DFT results

RhSi₂V₂ [P4/mbm] / PBEsol / elastic stiffness c33: 236.0 GPa / elastic stiffness c44: 147.2 GPa / isotropic Poisson ratio (VRH): 0.270 / longitudinal sound speed in the polycrystalline material: 7.340 km s⁻¹ / transverse sound velocity v_t of the polycrystalline aggregate: 4.122 km s⁻¹ / θ_D from the mean sound velocity: 580.8 K